## C30H30CoN4O10 in P-1
r2SCAN+rVV10 results
atomic volume: 9.2 A^3/atom

## VNb4MgO12 in P1
r2SCAN+U results
atomic volume: 12.2 A^3/atom